Calculations on BeS (beryllium sulphide) in P-3m1, trigonal (using the BeSe cell parameters) with r²SCAN+D3(BJ) yield a mean distance to the nearest neighbour of 2.167 Å and a mean distance from the S site to its 4 nearest neighbours of 2.169 Å.